Simulation summary

PBEsol run on TaCoGe [P63mc] finished: second-order elastic constant C44 = 110.8 GPa, Drude ħω_p (ab-plane component) = 1.709 eV, directionally averaged resistivity–mean free path product = 50.82 10⁻¹⁶ Ω m², ab-plane ρ × λ = 58.84 10⁻¹⁶ Ω m², ρ0λ along c = 39.93 10⁻¹⁶ Ω m², Poisson's ratio (Voigt–Reuss–Hill average) = 0.279
PBEsol run on hexagonal Mg6PtIn2 [P-62m] finished: second-order elastic constant C44 = 20.29 GPa, Poisson's ratio (Voigt–Reuss–Hill average) = 0.299, polycrystalline longitudinal sound velocity = 3.956 km/s, polycrystalline shear wave velocity = 2.117 km/s, Debye temperature (elastic) = 255.4 K
MACE-MPA-0 (machine-learned potential) run on rhombohedral Ta2W3Ge [R-3m] finished: second-order elastic constant C44 = 78.01 GPa, Poisson's ratio (Voigt–Reuss–Hill average) = 0.344, polycrystalline longitudinal sound velocity = 4.750 km/s, polycrystalline shear wave velocity = 2.314 km/s, Debye temperature (elastic) = 302.1 K
SevenNet-l3i5 (machine-learned potential) run on rhombohedral Nb2Ti3Mn [R-3m] (remark: doubtful: it relaxed to a cell whose proportions differ from the given one's by over 8%) finished: second-order elastic constant C44 = 29.14 GPa, Poisson's ratio (Voigt–Reuss–Hill average) = 0.403, polycrystalline longitudinal sound velocity = 5.227 km/s, polycrystalline shear wave velocity = 2.108 km/s, Debye temperature (elastic) = 282.0 K
MACE-MPA-0 (machine-learned potential) run on trigonal Hf3NbAl2 [P-3m1] finished: second-order elastic constant C44 = 63.50 GPa, Poisson's ratio (Voigt–Reuss–Hill average) = 0.296, polycrystalline longitudinal sound velocity = 4.843 km/s, polycrystalline shear wave velocity = 2.609 km/s, Debye temperature (elastic) = 325.6 K
PBEsol run on Ag6TeO6 [R-3] finished: second-order elastic constant C44 = 23.95 GPa, Poisson's ratio (Voigt–Reuss–Hill average) = 0.386, polycrystalline longitudinal sound velocity = 3.396 km/s, polycrystalline shear wave velocity = 1.461 km/s, Debye temperature (elastic) = 203.6 K
PET-MAD-S 1.6+D3(BJ) (machine-learned potential) run on Ba4Cl3FAt4 [I-42m] finished: second-order elastic constant C44 = 10.31 GPa, Poisson's ratio (Voigt–Reuss–Hill average) = 0.338
PET-MAD-S 1.6 (machine-learned potential) run on tetragonal Cu2HgSiSe4 [I-42m] finished: second-order elastic constant C44 = 34.79 GPa, maximum phonon frequency at Γ (simulation cell) = 393.4 cm-1, Poisson's ratio (Voigt–Reuss–Hill average) = 0.323, polycrystalline longitudinal sound velocity = 3.952 km/s, polycrystalline shear wave velocity = 2.019 km/s, Debye temperature (elastic) = 238.3 K
WC run on cubic LiGaC [F-43m] finished: second-order elastic constant C44 = 105.2 GPa, Poisson's ratio (Voigt–Reuss–Hill average) = 0.143, polycrystalline longitudinal sound velocity = 7.840 km/s, polycrystalline shear wave velocity = 5.061 km/s, Debye temperature (elastic) = 758.7 K
r2SCAN run on powellite (calcium molybdenum oxide) finished: second-order elastic constant C44 = 37.72 GPa, Poisson's ratio (Voigt–Reuss–Hill average) = 0.291, polycrystalline longitudinal sound velocity = 5.735 km/s, polycrystalline shear wave velocity = 3.112 km/s, Debye temperature (elastic) = 439.4 K [lab value: C44 = 36.9 GPa (single crystal, 293 K), Poisson's ratio = 0.291 (293 K, Hill average from single-crystal elastic constants), longitudinal speed of sound = 5.634 km/s (293 K, Hill average from single-crystal elastic constants), transverse speed of sound = 3.066 km/s (tetragonal, single crystal, 298 K, Hill average of single-crystal constants, adiabatic, ultrasonic pulse), Debye temperature = 432.8 K (298 K, from elastic constants, Hill average from single-crystal elastic constants, ultrasonic pulse)]
PET-OMat-S (machine-learned potential) run on tetragonal HfZrPdZn [P4mm] finished: second-order elastic constant C44 = 46.04 GPa, Poisson's ratio (Voigt–Reuss–Hill average) = 0.366, polycrystalline longitudinal sound velocity = 4.008 km/s, polycrystalline shear wave velocity = 1.844 km/s, Debye temperature (elastic) = 233.9 K
SevenNet-l3i5 (machine-learned potential) run on Zn2Y6Ga3Si [I4mm] finished: second-order elastic constant C44 = 27.45 GPa, Poisson's ratio (Voigt–Reuss–Hill average) = 0.375, polycrystalline longitudinal sound velocity = 4.015 km/s, polycrystalline shear wave velocity = 1.795 km/s, Debye temperature (elastic) = 213.0 K
PET-OMAD-S (machine-learned potential) run on MgTaNi2 [P4/mmm] finished: second-order elastic constant C44 = 55.91 GPa, Poisson's ratio (Voigt–Reuss–Hill average) = 0.295, polycrystalline longitudinal sound velocity = 4.300 km/s, polycrystalline shear wave velocity = 2.317 km/s, Debye temperature (elastic) = 315.8 K
PET-OMAD-S (machine-learned potential) run on rhombohedral CsK2InCl6 [R-3] finished: second-order elastic constant C44 = 5.55 GPa, maximum phonon frequency at Γ (simulation cell) = 261.8 cm-1, formation energy referenced to the R-3 phases of K3InCl6 and Cs3InCl6 = 9.621 meV/atom, Poisson's ratio (Voigt–Reuss–Hill average) = 0.336, polycrystalline longitudinal sound velocity = 2.896 km/s, polycrystalline shear wave velocity = 1.439 km/s
PET-OMat-S (machine-learned potential) run on tetragonal W4Nb3 [I4/mmm] finished: second-order elastic constant C44 = 59.02 GPa, Poisson's ratio (Voigt–Reuss–Hill average) = 0.361, polycrystalline longitudinal sound velocity = 4.834 km/s, polycrystalline shear wave velocity = 2.253 km/s, Debye temperature (elastic) = 293.8 K
PET-OMat-S (machine-learned potential) run on LaCuAlSi2 [I4mm] finished: second-order elastic constant C44 = 62.73 GPa, Poisson's ratio (Voigt–Reuss–Hill average) = 0.310, polycrystalline longitudinal sound velocity = 5.181 km/s, polycrystalline shear wave velocity = 2.718 km/s, Debye temperature (elastic) = 341.9 K
LDA run on half-Heusler ZrRuTe finished: second-order elastic constant C44 = 66.22 GPa, Poisson's ratio (Voigt–Reuss–Hill average) = 0.318, polycrystalline longitudinal sound velocity = 5.376 km/s, polycrystalline shear wave velocity = 2.778 km/s, Debye temperature (elastic) = 341.0 K
PET-OMat-S (machine-learned potential) run on trigonal ScInPbBr6 [P312] finished: second-order elastic constant C44 = 4.82 GPa, Poisson's ratio (Voigt–Reuss–Hill average) = 0.344, polycrystalline longitudinal sound velocity = 2.163 km/s, polycrystalline shear wave velocity = 1.056 km/s, Debye temperature (elastic) = 105.0 K
r2SCAN run on scheelite-type BaWO4 [I41/a] finished: second-order elastic constant C44 = 28.47 GPa, Poisson's ratio (Voigt–Reuss–Hill average) = 0.319, polycrystalline longitudinal sound velocity = 3.947 km/s, polycrystalline shear wave velocity = 2.037 km/s, Debye temperature (elastic) = 264.8 K
PET-OMat-S (machine-learned potential) run on MgNiP [P4/nmm] finished: second-order elastic constant C44 = 59.27 GPa, Poisson's ratio (Voigt–Reuss–Hill average) = 0.294, polycrystalline longitudinal sound velocity = 6.262 km/s, polycrystalline shear wave velocity = 3.380 km/s, Debye temperature (elastic) = 463.1 K
PET-OMAD-S (machine-learned potential) run on KBSiS4 [I-4] finished: second-order elastic constant C44 = 1.52 GPa, Poisson's ratio (Voigt–Reuss–Hill average) = 0.408
PET-OMat-S (machine-learned potential) run on hexagonal ScHf3Zr2 [P-62m] finished: second-order elastic constant C44 = 48.57 GPa, Poisson's ratio (Voigt–Reuss–Hill average) = 0.254, polycrystalline longitudinal sound velocity = 4.266 km/s, polycrystalline shear wave velocity = 2.451 km/s, Debye temperature (elastic) = 285.8 K
SevenNet-0 (machine-learned potential) run on rhombohedral La4Ga2Al [R-3m] finished: second-order elastic constant C44 = 8.02 GPa, Poisson's ratio (Voigt–Reuss–Hill average) = 0.407, polycrystalline longitudinal sound velocity = 2.880 km/s, polycrystalline shear wave velocity = 1.138 km/s, Debye temperature (elastic) = 122.9 K
PET-MAD-S 1.6 (machine-learned potential) run on rhombohedral Cd2Zn5Te7 [R3m] finished: second-order elastic constant C44 = 16.68 GPa, Poisson's ratio (Voigt–Reuss–Hill average) = 0.301, polycrystalline longitudinal sound velocity = 3.534 km/s, polycrystalline shear wave velocity = 1.887 km/s, Debye temperature (elastic) = 201.2 K
PBEsol run on CdPbTe2 [R-3m] finished: second-order elastic constant C44 = 25.30 GPa, Poisson's ratio (Voigt–Reuss–Hill average) = 0.324, polycrystalline longitudinal sound velocity = 3.106 km/s, polycrystalline shear wave velocity = 1.587 km/s, Debye temperature (elastic) = 170.1 K
MEAM (force field) run on hexagonal CoPd5 [P-62m] finished: second-order elastic constant C44 = 62.22 GPa, Poisson's ratio (Voigt–Reuss–Hill average) = 0.354, polycrystalline longitudinal sound velocity = 5.351 km/s, polycrystalline shear wave velocity = 2.545 km/s, Debye temperature (elastic) = 354.0 K
PET-OMat-S (machine-learned potential) run on trigonal Ir2Si3 [P-3m1] finished: second-order elastic constant C44 = 49.14 GPa, Poisson's ratio (Voigt–Reuss–Hill average) = 0.382, polycrystalline longitudinal sound velocity = 4.856 km/s, polycrystalline shear wave velocity = 2.123 km/s, Debye temperature (elastic) = 290.6 K
PET-OMat-S (machine-learned potential) run on tetragonal Al3P2As [I-4m2] finished: second-order elastic constant C44 = 56.79 GPa, Poisson's ratio (Voigt–Reuss–Hill average) = 0.259, estimated Vickers hardness (empirical correlation) = 6.686 GPa, polycrystalline longitudinal sound velocity = 7.005 km/s, polycrystalline shear wave velocity = 3.994 km/s, Debye temperature (elastic) = 473.7 K
PET-OMat-S (machine-learned potential) run on trigonal TiMoN2 [P312] finished: second-order elastic constant C44 = 212.7 GPa, Poisson's ratio (Voigt–Reuss–Hill average) = 0.247, polycrystalline longitudinal sound velocity = 8.671 km/s, polycrystalline shear wave velocity = 5.028 km/s, Debye temperature (elastic) = 773.4 K
MACE-MPA-0 (machine-learned potential) run on Au2SnSb [R3m] finished: second-order elastic constant C44 = 15.50 GPa, Poisson's ratio (Voigt–Reuss–Hill average) = 0.433, polycrystalline longitudinal sound velocity = 2.717 km/s, polycrystalline shear wave velocity = 0.935 km/s, Debye temperature (elastic) = 108.9 K
PBEsol run on LaMnBiO6 [P312] (remark: not the ground state) finished: second-order elastic constant C44 = 55.24 GPa, largest single-site spin moment (m_max) = 2.452 μ_B, Poisson's ratio (Voigt–Reuss–Hill average) = 0.336, polycrystalline longitudinal sound velocity = 5.490 km/s, polycrystalline shear wave velocity = 2.731 km/s, Debye temperature (elastic) = 381.2 K
SevenNet-0 (machine-learned potential) run on rhombohedral Na5Ga2 [R-3m] finished: second-order elastic constant C44 = 3.45 GPa, Poisson's ratio (Voigt–Reuss–Hill average) = 0.349